Computed values

Calculations on CsCu2P (I4_1/amd) with HSE06 yield a calculated VBM–CBM gap of 1.75 eV.

With r²SCAN, we obtain for wolframite indium tantalate (P2/c) ((010)-plane biaxial strain: -1%) an energy at which optical absorption first reaches 10 per micrometre of 4.769 eV, a reflectivity R(λ = 589 nm) of 13.83 %, a refractive index at a wavelength of 589 nm of 2.184, an imaginary refractive index (589 nm) of 0.000, a refractive index at a wavelength of 193 nm of 2.289 and an imaginary refractive index (193 nm) of 1.413.

Calculations on NiPd5Si3 (I-4m2) (uniaxial strain ε = -1.5% along [100]) with r²SCAN yield a cell parameter along the c axis of 17.00 angstrom, a density ρ of 8.417 g cm⁻³, a ⟨d_NN⟩ of 2.413 angstrom, a smallest first-neighbour distance of silicon of 2.378 angstrom, a d_max from Si to its first coordination shell of 2.493 angstrom and a mean transverse strain ε_trans of 0.737 %.

Calculations on Cu2CdO4 (I4_1/a) ((001)-plane biaxial strain: +3%) with WC yield a calculated direct band gap of 0.261 eV.

With MACE-MPA-0 (machine-learned potential), we obtain for FeCo6Ga3 (P2_1/m) a formation energy from the elements of -0.15 eV/atom.

Calculations on BeZnSi2As4 (P1) with MACE-MPA-0 (machine-learned potential) yield a formation energy from the elements of -0.20 eV/atom.

With PBE0-1/3, we obtain for LiLuNiPb (F-43m) ((001)-plane biaxial strain: +1.5%) a calculated direct band gap of 1.410 eV.

Calculations on lanthanum titanium trioxide (P6_3/mmc) with PBEsol+SOC (remark: doubtful) yield an electronic density of states near the Fermi level (within about 0.2 eV) of 0.421 states/eV per atom.

With MACE-MPA-0 (machine-learned potential), we obtain for YbSb2O4I (P4/mmm) a V/N of 17.5 Å3/atom.

With r2SCAN+D3(BJ), we obtain for TiZr2Se3Te2S (Cm) a density ρ of 5.300 g cm⁻³, a ⟨d_NN⟩ of 2.627 angstrom, a lattice parameter a of 14.18 angstrom, a b-axis lattice constant of 3.746 angstrom, a cell parameter along the c axis of 9.389 angstrom and a conventional unit-cell parameter β of 108.6 deg.

Calculations on HfWB2 (Amm2) with PBEsol yield an electronic density of states near the Fermi level (within about 0.2 eV) of 0.174 states/eV per atom.

Calculations on Rh2CoPtAl4 (R-3m) (-1% biaxial strain in the (0001) plane) with r²SCAN (remark: doubtful) yield a V/N of 13.0 Å3/atom.

With HSE06, we obtain for RaAgSF (P4/nmm) (uniaxial strain ε = -1.5% along [001]) a calculated direct band gap of 2.302 eV, a harmonic mean of the directional hole effective masses of 0.796 m_0, an E_strained − E_unstrained of 0.716 meV atom⁻¹ and a σ (uniaxial, tension positive) of -0.615 GPa.

With DD-RSH-CAM, we obtain for cesium hexafluorotantalate (R-3) a calculated VBM–CBM gap of 13.56 eV.

Calculations on calcium fluoride (Fm-3m) ((110)-plane biaxial strain: +1.5%) with PBEsol yield an effective mass of electrons of 0.55 m_0.

Calculations on A15 Ti3Ir (uniaxial strain ε = +0.75% along [110]) with r2SCAN-L yield an E_strained − E_unstrained of -1.788 meV atom⁻¹ and a σ (uniaxial, tension positive) of -0.454 GPa.

Calculations on AgAu3O4 (P-1) (P-1 ordering, 43% unlike pairs) with r²SCAN yield an electronic density of states near the Fermi level (within about 0.4 eV) of 0.365 states/eV per atom and a total energy with respect to the P-1 configuration with 46% unlike-atom pairs of 3.391 meV atom⁻¹.

Calculations on Ga2Al5P4Bi3 (R3m) with r²SCAN yield a V/N of 25.0 Å3/atom.

Calculations on CeNF (R-3m) with HSE06 yield a calculated VBM–CBM gap of 2.20 eV.

With PBEsol+DMFT, we obtain for CuV2Si2 (P4/mbm) a maximum PM-phase persistent d-shell moment of 0.521 Bohr magnetons, a maximum short-time (τ = 0) d-shell moment of 1.949 Bohr magnetons and a quasiparticle mass renormalisation of 1.448.

With DD-RSH-CAM, we obtain for CS2 (P42/mnm) a calculated VBM–CBM gap of 5.88 eV.

Calculations on Li2SiO3 (Cmc21) (+2.4% uniaxial strain along [010]) with LDA yield a calculated VBM–CBM gap of 5.20 eV.

With HLE16, we obtain for Ge2ZnO3 (P2_1/m) (same cell size and shape as Sn2ZnO3) a harmonic mean of the directional hole effective masses of 3.702 m_0.

Calculations on Mg2AlVO6 (R3) with DSH yield a calculated VBM–CBM gap of 4.72 eV.